## triclinic C$_{32}$H$_{32}$N$_{2}$O$_{2}$ (P$\bar{1}$)
r2SCAN+rVV10 results
convex hull distance ΔE$_{hull}$: 183 meV/atom
atomisation energy per atom: 5.01 eV atom⁻¹
density: 1.30 g/cm^3